- alpha-aluminum oxide, nearest-neighbor Oᵢ–Hf_Al pair, charge +1, C1 symmetry: DFT (r2SCAN) bond length O-O (at the defect) 1.420 Å, net spin moment 0 μB
- ScF₃(100), fivefold site, reaction Sc* + 3 F* + Hacac(g) → Sc vacancy + ScF2(acac)(g) + HF(g) at a top Sc atom (originally bonded to 5 F), 1.62 nm² cell: ωB97M-V//r²SCAN+rVV10 (remark: r2SCAN+rVV10 missed its lab check on which materials etch; the vacancy's form may be peculiar to r2SCAN+rVV10) overall reaction energy per atom removed 4.49 eV
- clean (110)-oriented RuAl surface, surface Ru atom (bonded to 6 Al and 4 Ru, and to In of the adsorbate; level with the adsorbate-free surface's top heavy atom; one of 2 alike) beside reacted InMe3 (split into CH3In (on Al and Ru) and 2 × CH3 (on Al and Ru)), coverage 1.00 per nm²: PBEsol ΔSCF on r²SCAN+rVV10 geometries (remark: its lab check passed, but had no case like this; its calibration, in a metal, may not carry over; other products may be lower) core-level Ru 3d5/2 binding energy (from the Fermi level, calibrated to one measured line) 278.66 eV
- reaction cyclo[CH(SiH3)CHCHCHCH]* → cyclo[CH(SiH2)CHCHCHCH]* + H* on Si-terminated C49-TiSi2(021) (axes a < c < b): optB88-vdW//rev-vdW-DF2 (remark: the same calculation in rev-vdW-DF2 missed its lab check) activation barrier from the adsorbed reactant 0.33 eV, energy of the transition state relative to the gas-phase reactant -1.16 eV